First-principles data

1. bilayer RhBr3: r2SCAN+rVV10 (remark: this method failed a lab check: normal stiffness) perpendicular interlayer spring constant per unit area (k⊥) 48.8 GPa/nm
2. GaSb (111)A (F-43m)/WS2 (0001) (P63/mmc) heterostructure: r2SCAN+rVV10 with HSE06 band edges barrier height for holes going from GaSb to WS2 1.09 eV, barrier height for electrons going from WS2 to GaSb 0.197 eV
3. Dion–Jacobson layered perovskite RbLaNb2O7 (P4/mmm): r2SCAN calculated bandgap 2.08 eV
4. Cu(Tl) alloy at 600 K: r2SCAN free energy of solute segregation to grain boundaries -0.718 eV, segregation energy at the most favorable site -1.13 eV, lattice volume expansion per solute atom 12.2 Å³